Calculated properties

NbNiB in Cmcm, (001) surface, terminated by NbNiB over NbNiB
functional: r²SCAN
direction-averaged surface stress (tensile positive): 2.7 N/m

CaPtGe2 in Cmcm, (010) surface, ending in half a plane of Ca over Ge
functional: r²SCAN
direction-averaged surface stress (tensile positive): -0.2 N/m

BaNi2P4 in I4/mmm, (211) surface, terminated by NiP over BaP2
functional: r²SCAN
direction-averaged surface stress (tensile positive): -0.4 N/m

Ba2Ca2BiSbS in I4mm, (110) surface, terminated by half a plane of Ca over Ba2BiSbS
functional: r2SCAN+rVV10
direction-averaged surface stress (tensile positive): 0.3 N/m

LaSb2 in Cmce, (110) surface, ending in LaSb2 over LaSb2
functional: r2SCAN+rVV10
direction-averaged surface stress (tensile positive): 0.6 N/m

LaSi (lanthanum monosilicide) in Cmcm, (010) surface, terminated by La over 2 Si
functional: r²SCAN
direction-averaged surface stress (tensile positive): 0.3 N/m

NiGe2 in Cmce, (001) surface, ending in half a plane of Ge over Ge
functional: r²SCAN
direction-averaged surface stress (tensile positive): -0.3 N/m

Y3Rh3Ga8 in Immm, (001) surface, terminated by YGa2 over 2 Ga
functional: r²SCAN
direction-averaged surface stress (tensile positive): 1.5 N/m

Co3Ge2 in R-3m, (01-12) surface, ending in Co over Ge
functional: r²SCAN
direction-averaged surface stress (tensile positive): 1.4 N/m

MoAl5 in R-3c, (01-12) surface, terminated by half a plane of Al over Al and Al
functional: r²SCAN
direction-averaged surface stress (tensile positive): 1.1 N/m

Sr2Cu2ZrS5 in C2/m, (31-1) surface, ending in Cu over SrS
functional: r²SCAN
direction-averaged surface stress (tensile positive): 0.7 N/m

La5Si2Bi2 in Cmce, (001) surface, terminated by 2 La over Si
functional: r2SCAN+rVV10
direction-averaged surface stress (tensile positive): 0.3 N/m

full-Heusler Ni2HfSn, (110) surface, terminated by Ni2HfSn over Ni2HfSn
functional: r²SCAN
direction-averaged surface stress (tensile positive): 3.0 N/m

PrNi4Cd in F-43m, (100) surface, terminated by half a plane of Cd over 2 Ni
functional: r²SCAN
direction-averaged surface stress (tensile positive): 1.3 N/m

TiPd3Al in Cmcm, (110) surface, terminated by Pd over Al
functional: r²SCAN
direction-averaged surface stress (tensile positive): 1.6 N/m

MoNiP2 in P6_3/mmc, (10-14) surface, terminated by P over P and Mo2Ni2
functional: r²SCAN
direction-averaged surface stress (tensile positive): 3.7 N/m

Na2CuF4 in P2_1/c, (010) surface, terminated by F over Na
functional: r²SCAN
direction-averaged surface stress (tensile positive): -0.2 N/m

hocartite (Ag2FeSnS4), (001) surface, terminated by half a plane of Ag over 2 S, pattern: 2 of 2 that end so
functional: r²SCAN
direction-averaged surface stress (tensile positive): -0.3 N/m

Ti3Al (trititanium aluminide) in P6_3/mmc, (10-11) surface, terminated by TiAl over 2 Ti
functional: r²SCAN
direction-averaged surface stress (tensile positive): 1.5 N/m

Nb4RhPt3 in C2/m, (112) surface, ending in Nb4RhPt3 over Nb4RhPt3
functional: r²SCAN
direction-averaged surface stress (tensile positive): 2.6 N/m

CsCl-type HfPd, (100) surface, terminated by half a plane of Pd over Hf
functional: r²SCAN
direction-averaged surface stress (tensile positive): 1.4 N/m

Sc9Te2 in Cmc21, (010) surface, ending in Sc over Sc (out of 3 Sc), 2 Sc (out of 3 Sc) and Sc
functional: r²SCAN
direction-averaged surface stress (tensile positive): 0.9 N/m

Sb2SeS2 in Pnma, (100) surface, terminated by S over SbS
functional: r2SCAN+rVV10
direction-averaged surface stress (tensile positive): 0.2 N/m

ilmenite-type ZnSnO3 in R-3, (0001) surface, ending in Zn over 3 O
functional: r²SCAN
direction-averaged surface stress (tensile positive): -2.0 N/m